With HSE06-D3//r2SCAN+rVV10, we obtain for tBuOH adsorbed on α-cristobalite SiO2(101) with 2.4 OSiMe3 and 2.4 OH per nm² (molecularly adsorbed at 0.61 per nm²) (remark: not checked against measurements; distant slab atoms move, so it may depend on the cell's size; one of several forms of this termination) an adsorption energy, defined as E(adsorbate/surface) − E(surface) − E(free adsorbate) of -0.61 eV.
With rev-vdW-DF2//r2SCAN+rVV10, we obtain for CoCp(CO)2 adsorbed on hydroxylated monoclinic HfO2(-111), with 2.3 terminal OH, 2.3 bridging OH and 2.3 H2O per nm² (coverage 0.76 per nm², intact) (remark: not checked against measurements) an adsorption energy, defined as E(adsorbate/surface) − E(surface) − E(free adsorbate) of -0.63 eV.
Calculations on NO adsorbed on bare Si(100), with buckled dimers (p(2×2)) (coverage 0.85 per nm², intact) with RPBE-D3//r2SCAN+rVV10 (remark: the same calculation in r2SCAN+rVV10 missed its lab check) yield an adsorption energy, defined as E(adsorbate/surface) − E(surface) − E(free adsorbate) of -1.55 eV.
With r2SCAN+rVV10//rev-vdW-DF2, we obtain for CH3Br adsorbed on the Mo (111) facet (remark: the same calculation in rev-vdW-DF2 missed its lab check) an energy of adsorption (negative = exothermic) of -0.88 eV and an energy of formation from CH4(g), HBr(g) and H2(g) of -0.03 eV.
With rev-vdW-DF2, we obtain for imidazole adsorbed on Ru(0001), with a full layer of H in fcc hollows (molecularly adsorbed at 0.99 per nm²) (remark: not checked against measurements) an adsorption energy, defined as E(adsorbate/surface) − E(surface) − E(free adsorbate) of -0.43 eV.
Calculations on N2O at the β-Si3N4(0001) surface with F and NH densities of 6.0 and 6.0 per nm² (molecularly adsorbed at 0.67 per nm²) with rev-vdW-DF2//r2SCAN+rVV10 (remark: not checked against measurements) yield an adsorption energy, defined as E(adsorbate/surface) − E(surface) − E(free adsorbate) of -0.20 eV.
With ωB97M-V//r2SCAN+rVV10, we obtain for octafluorocyclobutane adsorbed on Ge(100)-(2×1), with one Cl on each dimer atom (molecularly adsorbed at 0.78 per nm²) (remark: not checked against measurements) an adsorption energy, defined as E(adsorbate/surface) − E(surface) − E(free adsorbate) of -0.25 eV.
With RPBE//rev-vdW-DF2, we obtain for CHCCHO adsorbed on Cu(111) (remark: the same calculation in rev-vdW-DF2 missed its lab check) an energy of adsorption (negative = exothermic) of -0.70 eV and an energy of formation from CH4(g), H2O(g) and H2(g) of 6.38 eV.
With r2SCAN+rVV10, we obtain for adsorbed NO on hydroxylated alpha-Al2O3(0001), 15.3 bridging OH/nm² (molecularly adsorbed at 0.73 per nm²) (remark: not checked against measurements) an adsorption energy, defined as E(adsorbate/surface) − E(surface) − E(free adsorbate) of -0.30 eV.
Calculations on EtOH adsorbed on W(110), with half a layer of O in threefold hollows (2×1) (molecularly adsorbed at 0.88 per nm²) with rev-vdW-DF2 (remark: not checked against measurements) yield an adsorption energy, defined as E(adsorbate/surface) − E(surface) − E(free adsorbate) of -0.86 eV.